Computed values

intermetallic Hf$_{3}$Rh$_{2}$PdAl$_{3}$ in No. 189, biaxially strained by -2% in the (0001) plane | mBEEF | computed E$_{gap}$ 0.00 eV
Ga$_{6}$AuAg$_{2}$Ni$_{3}$Pd$_{3}$ in No. 146 | r2SCAN | computed E$_{gap}$ 0.00 eV
intermetallic PtCo$_{4}$Ni$_{3}$ in No. 25, biaxially strained by +2% in the (010) plane | r2SCAN | computed E$_{gap}$ 0.00 eV
uranium oxide (UO$_{3}$) in No. 19, sheared by +3.6% between the [100] and [010] axes | HSE06 | computed E$_{gap}$ 3.78 eV [measured: unstrained UO3 (phase not stated): band gap = 2.3 eV]
potassium gold cadmium selenide (KAuCdSe$_{2}$) in No. 13 | PBEsol | computed E$_{gap}$ 1.60 eV
Zr5Ga2C3 in R-3m | HSE06 | computed E$_{gap}$ 0.00 eV
HfAc$_{2}$N$_{2}$S$_{2}$ in No. 139, +3% strain along the [001] axis, no transverse cell relaxation | PBEsol | computed E$_{gap}$ 0.89 eV
lithium magnesium iodide (Li$_{2}$MgI$_{4}$) in No. 65 | LDA | computed E$_{gap}$ 3.30 eV
CO$_{2}$-I, pressure: 1 GPa | r2SCAN+D3(BJ) | computed E$_{gap}$ 7.58 eV
strontium scandium gold oxide (Sr$_{2}$ScAuO$_{6}$) in No. 225, pressure: 3 GPa | HSE06 | computed E$_{gap}$ 3.39 eV
MgS in R3m | TASK | computed E$_{gap}$ 5.96 eV
lead sulfide (PbS) in No. 186, +2% (0001) biaxial strain, out-of-plane dimension fixed | r2SCAN+rVV10 | computed E$_{gap}$ 0.55 eV [measured: unstrained PbS (phase not stated): band gap = 0.41 eV (bulk value)]